formula; symmetry; theory; lattice vibrational free energy at 50 K [meV/atom]; lattice vibrational free energy at 100 K [meV/atom]; lattice vibrational free energy at 200 K [meV/atom]; lattice vibrational free energy at 298 K [meV/atom]; lattice vibrational free energy at 600 K [meV/atom]; lattice vibrational free energy at 1000 K [meV/atom]
Cu1 Rh1 S4 Sn1; Imma, #74; r²SCAN; 42; 40; 26; 3; -110; -318